{"compound": "clean (110) facet of Mo", "system": "MoO2Cl2 adsorbed on a full inhibitor layer of (diethylamino)trimethylsilane (bound by SiMe3(NEt2) → C4H10N* + SiC3H9*; 1.3 per nm²), less one molecule per cell,, 1.54 nm² cell", "method": "r²SCAN+rVV10", "shortest distance from the molecule's O to the surface's Mo [Å]": 2.10, "shortest distance from the molecule's Mo to the surface's Mo [Å]": 2.69, "height of the precursor's Mo above the undisturbed layer's top heavy atom [Å]": -1.2, "net Bader charge of the adsorbed molecule [e]": -1.91}